Within TASK on r²SCAN geometries, GaAs:Sb (F-43m, N_Sb = 6.9×10²⁰ cm⁻³, 3.12% of As sites) (periodic dopants in charge state q = 0, undoped lattice parameters from r2SCAN, w/o SOC) (remark: not checked against measurements) is found to have an energy of the L valley above the CBM (undoped) of 0.337 eV and a change with doping in the height of the L valley above the conduction band edge of 0.000 eV.